Computed values

According to r2SCAN, Au2AgCuIn2 (P-4m2) has an electronic density of states near the Fermi level (within about 0.2 eV) of 0.362 states/eV per atom. At the SG4 level, MgCaScIn (F-43m) shows an electronic density of states near the Fermi level (within about 0.2 eV) of 0.659 states/eV per atom, a mean carrier speed at the Fermi energy of 2.952 10⁵ m/s, a Hill-averaged shear modulus GH of 30.91 GPa, a Young's modulus (Voigt–Reuss–Hill average) of 76.12 GPa, a C11 of 67.18 GPa and a C12 of 37.27 GPa. According to LDA (VWN), CdWN2 (P63mc) has an electronic density of states near the Fermi level (within about 0.2 eV) of 0.159 states/eV per atom. According to LDA, Zr2SiN (R-3m) (cell parameters taken from Zr2AlN) has an electronic density of states near the Fermi level (within about 0.2 eV) of 0.435 states/eV per atom and a mean carrier speed at the Fermi energy of 5.991 10⁵ m/s. At the r2SCAN+rVV10 level, Mo2GeN (P63/mmc) shows an electronic density of states near the Fermi level (within about 0.2 eV) of 1.059 states/eV per atom. At the vdW-DF3-opt1 level, LaCd5 (P6/mmm) (on the lattice of LaAg5) shows an electronic density of states near the Fermi level (within about 0.2 eV) of 0.399 states/eV per atom. According to HSE06, Zr2CO (Pmma) (cell parameters taken from Zr2CN) has an electronic density of states near the Fermi level (within about 0.2 eV) of 0.199 states/eV per atom. According to r2SCAN, SnGe3 (P3m1) (-3% uniaxial strain along [11-20], other dimensions held) has an electronic density of states near the Fermi level (within about 0.2 eV) of 0.057 states/eV per atom, an E(ε) − E(0) of 9.605 meV atom⁻¹ and a uniaxial stress (+ tensile, − compressive) of -3.832 GPa. At the r2SCAN level, Y3Rh2Ag (P4/mmm) ((001) biaxial strain, ε = +1.5%) (remark: doubtful) shows an electronic density of states near the Fermi level (within about 0.2 eV) of 0.695 states/eV per atom and an E(ε) − E(0) of 3.162 meV atom⁻¹. At the WC level, RhPdCuAl (F-43m) shows an electronic density of states near the Fermi level (within about 0.2 eV) of 0.277 states/eV per atom and a mean carrier speed at the Fermi energy of 6.314 10⁵ m/s. According to HSE12s+SOC, InSc2Zr (P4/mmm) has an electronic density of states near the Fermi level (within about 0.2 eV) of 0.729 states/eV per atom and a mean carrier speed at the Fermi energy of 3.759 10⁵ m/s. At the r2SCAN level, Pt2B (Pnnm) shows an electronic density of states near the Fermi level (within about 0.2 eV) of 0.206 states/eV per atom, a Hill-averaged shear modulus GH of 62.47 GPa, a Young's modulus (Voigt–Reuss–Hill average) of 172.5 GPa, a Hill-averaged Poisson ratio of 0.381, a longitudinal wave speed cL in a polycrystal of 4.370 km s⁻¹ and a transverse elastic wave velocity in the polycrystal of 1.919 km s⁻¹.